Calculated properties

Within PBE0-D3(BJ)//ωB97X-D3(BJ), the reactant complex of the gas-phase protolysis Ta(CH3O)3Cl2 + CH3OH → Ta(CH3O)4Cl + HCl (singlet) (remark: not checked against measurements) is found to have an enthalpy at 298 K relative to the separated reactants of -70.3 kJ/mol.

A Ga atom (bonded to 4 O; 3.14 Å from the defect) at an O vacancy holding one H (charge -1; as H on metal; the missing O was bonded to 1 Ga and 2 Zn; nearest metals Zn at 1.4 Å, Ga at 1.6 Å, Zn at 2.3 Å, Zn at 3.2 Å and Zn at 3.3 Å) in amorphous gallium zinc oxide with an atomic Ga:Zn ratio of 1:2 was studied in LAK on r2SCAN geometries (remark: such values missed their lab check; a learned potential made the glass; metals trap two of the electrons, and in HSE06 such forms are almost never as stable as charge +1; the sign means little, as η is near 1), where its quadrupole coupling C_Q of ⁷¹Ga equals 25.8 MHz.

Within r²SCAN, an O atom (bonded to 3 In and 1 Ga; 2.53 Å from the defect) at an O vacancy holding one H (charge +1; as H on metal; the missing O was bonded to 4 In; nearest metals In at 2.0 Å, In at 2.3 Å, In at 2.4 Å, In at 2.5 Å and In at 3.3 Å) in amorphous indium gallium oxide with an atomic In:Ga ratio of 2:1 (remark: not checked against measurements; a learned potential made the glass; includes a lasting rearrangement of the glass; without the cell's charged background, about 0.2 eV higher per unit of positive charge; with the core hole its sign may differ) is found to have an initial-state O 1s binding-energy shift (relative to its element's mean in the defect-free film) of 0.56 eV and an initial-state O 1s binding-energy shift (relative to the same atom without the defect) of 0.18 eV.

one Ir interstitial in carbon-doped oxide (SiCOH) with a methyl-to-Si ratio of 1/3 (q = 0, mean over supercells) was studied in r²SCAN (remark: the glass is a bond-switching model), where its Bader charge of Ir (at the start of migration) equals -0.27 e, its net spin moment (at the start of migration) equals 1 μB, its distance from Ir to its nearest atom (at the start of migration) equals 1.70 Å and its strain energy of the glass (at the start of migration) equals 6.99 eV.

A Ga atom (bonded to 5 O and 1 H; to 5 O without the defect; 2.11 Å from the defect) at an O vacancy with one H 3.9 Å away (charge -1; as H on metal; the missing O was bonded to 1 In and 2 Ga; the metals nearest to the vacant site are In at 1.4 Å, Ga at 1.7 Å, Zn at 2.2 Å, Ga at 2.8 Å and Zn at 3.6 Å) in amorphous phase of In-Ga-Zn-O with 1:2:1 cation stoichiometry was studied in HSE06 on r2SCAN geometries (remark: such values missed their lab check; a learned potential made the glass; metals trap two of the electrons, and in HSE06 such forms are almost never as stable as charge +1), where its quadrupole coupling C_Q of ⁷¹Ga equals 21.0 MHz.

Within PBE0-D3(BJ)//ωB97X-D3(BJ), the gas-phase dissociative ionization e⁻ + YH(NEtMe)2 → YH(NEtMe) + NEtMe⁺ (rearranged) + 2 e⁻ (remark: not checked against measurements) is found to have a thermochemical threshold energy at 0 K of 8.81 eV.

Ti on W's site in amorphous W39Si23N38 (mean over sites) was studied in r²SCAN (remark: not checked against measurements; a learned potential made the glass), where its substitution energy (against bulk Ti and bulk W) equals -2.16 eV.

A Ga atom (bonded to 4 O; to 5 O without the defect; 2.08 Å from the defect) at an O vacancy with one H 3.2 Å away (charge -1; as H on metal; the missing O was bonded to 3 Ga; the metals nearest to the vacant site are Ga at 1.6 Å, In at 1.8 Å, Ga at 2.1 Å, Ga at 3.1 Å and Ga at 3.4 Å) in amorphous indium gallium oxide with an atomic In:Ga ratio of 1:5 was studied in HSE06 on r2SCAN geometries (remark: such values missed their lab check; a learned potential made the glass; metals trap two of the electrons, and in HSE06 such forms are almost never as stable as charge +1), where its quadrupole coupling C_Q of ⁷¹Ga equals -14.6 MHz.

a substrate-free HfO₂ film 6 cation layers thick, cut parallel to the (001) plane of the monoclinic P21/c crystal (2×1 cell, bare, 2 Nd and 1 V_O per 53 Å² cell with Nd substituted for Hf, dopants in the middle layers) was studied in r2SCAN+rVV10 (remark: not checked against measurements; the doped film is only metastable), where its solution energy (taking up hexagonal Nd2O3 and giving off monoclinic HfO2) equals 0.938 eV per Nd and its magnitude of the change on doping in the vacuum-level step equals 0.59 eV.

A freestanding NW (wire axis ∥ [110], D = 1.74 nm) of intermetallic CoAl [No. 221] (84 atoms per unit cell, composition Al₄₂Co₄₂, T = 300 K, transport along the wire axis, projected onto atomic spheres) was studied in GGA-PBEsol, where its share of the ballistic conductance (on the undercoordinated atoms) equals 71.0 %.

A surface Hf atom (bonded to 6 O, and to N of the adsorbate; 1.5 Å below the adsorbate-free surface's top heavy atom) beside intact adsorbed HNEt2 on hydroxylated monoclinic HfO2(-111), with 2.3 terminal OH and 2.3 bridging OH per nm² (coverage 0.76 per nm²) was studied in PBEsol ΔSCF on r2SCAN+rVV10 geometries (remark: its lab check passed, but had no case like this; less sure for a transition metal in a compound), where its core-level Hf 4f7/2 binding-energy shift (relative to the substrate's own line) equals 0.15 eV.

The Mg–Zr complex (Mg(Al)–Zr(Al)) in corundum (Al₂O₃) (charge -1, spin 1/2, about C1 symmetry, nucleus: Zr with 6 O at 1.97 to 2.21 Å, part of the defect and with the most spin) was studied in r2SCAN on HSE06 geometries, where its net spin on the atom (in its Voronoi cell) equals 0.697 electrons.